The reaction Al-N + HCl → Al-Cl + H-N of one molecule with one Al-N bond in vitreous AlN (at one 1.86 Å bond picked for a low transition state and for a low product, with the attacked Al bonded to 4 N, and the leaving N to 4 Al at angles of 86°, 107° and 162° to the bond, in the product) was studied in r²SCAN+rVV10 (remark: a learned potential made the glass; other bonds change too; the molecule falls apart with no barrier; the attacked bond doesn't fully break), where its separation between the Al under attack and the departing N equals 2.00 Å, its interatomic distance from the attacked Al center to the Cl of the reacting molecule equals 2.57 Å, its Cl–H distance (Cl from the molecule, H the transferred atom) equals 2.22 Å and its internuclear distance r from the migrating H to the leaving-group N equals 1.04 Å.